TASK on r2SCAN geometries predicts that P63mc 4H-SiC with 2.78% Cd occupancy of the Si sublattice (1.3×10²¹ cm⁻³) (periodic neutral impurity centers of 3m symmetry, hexagonal site with a first shell of 4 C, pristine r2SCAN lattice vectors, non-SOC calculation) (remark: not checked against measurements; another form is close in energy, and other methods may prefer it; the valence band edge is ill-defined) has a theoretical mean energy of the third-lowest minority-spin impurity band in the gap (above the valence band edge) of 0.860 eV, a theoretical bottom of the third-lowest minority-spin impurity band in the gap (above the valence band edge) of 0.62 eV, a theoretical top of the third-lowest minority-spin impurity band in the gap (above the valence band edge) of 1.05 eV, a filling of the third-lowest minority-spin impurity band in the gap of 0.0 %, a share on Cd of the third-lowest minority-spin impurity band in the gap of 19 % and a share on Cd's neighbors of the third-lowest minority-spin impurity band in the gap of 40 %.